Computed values

Compound, Space group, Case, Method, Remark, Result
individual cobalt atom adsorbed on Si(111) whose outermost atoms are each terminated by one chlorine atom, -, -, r2SCAN+rVV10, "this method missed its lab check on metal adatoms; the adatom is metastable, as it's lower once it enters or rearranges the surface; it lies within the top layers, so is no ordinary adatom; may depend on the cell and k-mesh", adsorption energy from the free atom (negative if bound) -3.155 eV
"hydroxylated monoclinic HfO2(-111), with 2.3 terminal OH and 2.3 bridging OH per nm²", -, "O atom (in C6H15O3Si; bonded to C and Si) of the adsorbed product of the step O-H* + Si(OEt)4 → O-Si(OEt)3* + EtOH, coverage 0.76 per nm²", PBEsol ΔSCF on r2SCAN+rVV10 geometries, not checked against measurements; the product may have lower forms, core-level O 1s binding-energy shift (relative to O bonded to C and Si in gaseous Si(OEt)4) -1.14 eV
"Ru(0001), with a quarter layer of O in hcp hollows (2×2)", -, "C atom (bonded to H and 2 C, and to Ru of the surface; one of 6 alike) of intact adsorbed benzene, coverage 0.99 per nm²", PBEsol ΔSCF on r2SCAN+rVV10 geometries, not checked against measurements, "core-level C 1s binding-energy shift (relative to C bonded to H and 2 C in gaseous C6H6, after adding the adsorbate-free surface's work function) -0.86 eV"
decomposition of adsorbed Si(CH3)2(OC(CH3)(CHC(CH3)(O))) to adsorbed acetylacetonate and adsorbed Si(CH3)2 on Co(0001), -, acac: acetylacetonate, harmonic transition-state theory on RPBE//rev-vdW-DF2, -, "log10 of the forward rate constant in s⁻¹ (200 °C) 5.4; log10 of the forward rate constant in s⁻¹ (300 °C) 6.8; log10 of the forward rate constant in s⁻¹ (400 °C) 7.8; log10 of the backward rate constant in s⁻¹ (300 °C, per site at unit coverages) 5.8"
"SiH4 on Br-covered, Si-terminated TiSi2(111) (C54 phase, Br coverage 8.8 nm⁻²)", -, 1.36 nm² cell, r2SCAN+rVV10//rev-vdW-DF2, the same calculation in rev-vdW-DF2 missed its lab check on clean surfaces; the surface itself rearranges; the layer rearranges into a lower form than its reference; the layer has a lower arrangement that the search missed; the search may have missed a lower arrangement of the layer; may include a further rebuilding of the surface; the layer is metastable, adsorption energy (negative if bound) -0.23 eV
interstitial C near the interface of SiO2 on the polar faces of 4H-SiC, -, "6.8 Å into the 4H-SiC from interface 1, the Si face, (0001), of 4H-SiC against SiO2, bonded to 1 C + 2 Si at charge +2, bonded to 1 C + 3 Si at charge -2, Fermi level at the VBM of 4H-SiC, against graphite", HISS, one site in one model; not checked against measurements, formation energy (charge +1) 4.74 eV; formation energy (charge 0) 6.62 eV; formation energy (charge -1) 9.39 eV; formation energy (charge -2) 12.64 eV
cubic intermetallic PdGa, P2_13, r2SCAN structure, LAK, -, mean Fermi velocity 7.35 ×10⁵ m/s
the reaction Al(CH3CH(CH2)CH3)F* → Al(CH3CH(CH2)CH3)* + F* on Al-terminated γ-TiAl(110), -, -, harmonic transition-state theory on optB88-vdW//rev-vdW-DF2, the same calculation in rev-vdW-DF2 missed its lab check on barriers, "log10 of the forward rate constant in s⁻¹ (200 °C) 8.6; log10 of the forward rate constant in s⁻¹ (300 °C) 9.4; log10 of the forward rate constant in s⁻¹ (400 °C) 9.9; log10 of the backward rate constant in s⁻¹ (300 °C, per site at unit coverages) 11.9"
amorphous SiO2 with 2.1 OSiMe3 and 2.1 OH per nm², -, "F atom (bonded to Si of the surface) of reacted MoF6 (split into CH3F5Mo (with CH3 from the slab, with no bond to the surface) and F (on Si)), coverage 0.69 per nm²", r2SCAN+rVV10, "one small patch, and a learned potential made the glass; the surface is metastable, as it has a lower form; other products may be lower", bond length F-Si (to the surface) 1.63 Å; height above the adsorbate-free surface's top heavy atom -0.5 Å
gaseous SbCl2(NEtMe), -, -, PBE0-D3(BJ), -, dipole moment 3.52 D; HOMO energy -6.92 eV; calculated HOMO-LUMO gap 5.45 eV; zero-point energy 295.8 kJ/mol; standard entropy at 298 K 436 J/(mol K); harmonic wavenumber of the strongest infrared band 3009 cm-1
entrance-channel complex of the gas-phase HfCl4 + Si(OSiH3)3 → HfCl3 + SiCl(OSiH3)3 reaction, -, "doublet; second reactant: a molecular model of an E′ centre, which is a threefold Si with an unpaired electron; surface modeled: silica", ωB97X-D3(BJ), -, net spin population on the first reactant's atoms 0.19
ligand substitution reaction [Bi(H2O)8]³⁺ + C6H5N3 → [Bi(C6H5N3)(H2O)7]³⁺ + H2O in water, -, "ligand, in any protonation state: benzotriazole", ωB97M-V/SMD//B3LYP-D4 with 12 explicit outer waters, this method missed its lab check; the method's mean absolute error on like measurements is 1.8 log units, log10 of the binding constant at 25 °C -1.9; standard Gibbs energy of reaction at 25 °C 10.9 kJ/mol
"H + MoCl5 → HCl + MoCl4 (abstraction, gas phase)", -, -, PBE0-D3(BJ)//ωB97X-D3(BJ), the same calculation in ωB97M-V missed its lab check on transition metals' reaction enthalpies, reaction enthalpy at 298 K -243.8 kJ/mol
a-Al2O3 with 7.2 F/nm², -, "reaction Al* + F* + H2(g) → AlH* + HF(g) at a top Al atom (originally bonded to 2 O and 2 F), 1.11 nm² cell", RPBE//r2SCAN+rVV10, "not checked against measurements; one patch of a glass that a learned potential made; the surface is metastable, as it has a lower form", reaction energy of the ligand's uptake 1.57 eV
gas-phase ion-pair process e⁻ + SiH3(NCO) → SiH3⁺ + NCO⁻ + e⁻, -, -, ωB97M-V//ωB97X-D3(BJ), not checked against measurements, thermochemical threshold energy at 0 K 9.48 eV
"a rearranged form of amorphous InGaZnO4 with OH, after replacing 3.4 OH per nm² by Cl", -, 1.16 nm² cell, r2SCAN+rVV10, "a rebuilt layer, which a real surface needn't reach; from a provisional projection; one patch of a glass that a learned potential made", mean ICOHP of the intact back bonds to O before the modification (surface In bonded to 1 Cl of the added atoms) -3.31 eV; mean ICOHP of the intact back bonds to O after the modification (surface In bonded to 1 Cl of the added atoms) -3.67 eV